Compound, Symmetry, Case, Method, Remark, Effective mass of electrons [m_e]
SrScCuS3, "Cmcm, no. 63", in the SrLuCuS3 lattice, r²SCAN+rVV10, -, 0.78
wurtz-stannite AgCd2GaS4, -, -, DFT (r2SCAN), -, 0.17
GaAlN2, "P3m1, no. 156", (0001) plane strained biaxially by +2%, DFT-LDA, -, 0.25
HfTiO4, "Pmmm, no. 47", shear strain of +6.75% between the [100] and [001] directions, DFT (PBEsol), doubtful, 0.95